Simulation summary

Compound & Space group & System & Method & Calculated excess of the least direct gap over the band gap with spin-orbit coupling [eV] \\
\hline
orthorhombic F2 Te1 Th1 & Pmmn, #59 & gap: HSE06, wavelength: 589, thickness: 500 & HSE06 (with PBE's spin-orbit coupling added) & 0.09 \\